| crystal | space group | method | result |
|---|---|---|---|
| Ba4AgGa5Se12 | P-4 | r2SCAN+rVV10 | formation energy -1.35 eV/atom |
| Al₂Au₃Ga | P2₁/m | DFT-r2SCAN | resistivity times mean free path along worst axis 23.6 ×10⁻¹⁶ Ω m² |
| Ga₃Tb₅ | I4/mcm | DFT-r2SCAN | net moment without 4f moments 0.80 μB per formula unit; magnetisation without 4f moments 0.045 T; spin polarisation at Fermi level percent without 4f moments -7 |
| AsPdRh | F4̄3m | DFT-r2SCAN | reflectance (450 nm) 37 %; reflectance (550 nm) 42 %; reflectance (633 nm) 57 %; reflectance (650 nm) 59 % |
| HoKS₂ | R3̄m | r2SCAN+rVV10 | nearest neighbours (Ho–S) 2.74 Å; nearest neighbours (K–S) 3.16 Å |
| CrPtV₆ | Amm2 | DFT-r2SCAN | electrons per atom (filled shells, V 3d) 4.0; band centre from the Fermi level (filled shells, V 3d) -1.57 eV; electrons per atom (filled shells, Cr 3d) 5.2; band centre from the Fermi level (filled shells, Cr 3d) -1.82 eV; electrons per atom (filled shells, Pt 5d) 8.8; band centre from the Fermi level (filled shells, Pt 5d) -4.72 eV |
| NiO₄Pt | Cmmm | r2SCAN+U | electrons per atom (filled shells, Ni 3d) 8.1; band centre from the Fermi level (filled shells, Ni 3d) -3.22 eV; electrons per atom (filled shells, Pt 5d) 7.2; band centre from the Fermi level (filled shells, Pt 5d) -5.07 eV; electrons per atom (filled shells, O 2p) 4.9; band centre from the Fermi level (filled shells, O 2p) -3.67 eV |
| CuHfS₂SeTl | Cmcm | DFT-r2SCAN | energy above hull 15 meV/atom; cohesive energy 4.56 eV/atom; density 7.20 g/cm³; formation energy with spin-orbit coupling -1.067 eV/atom |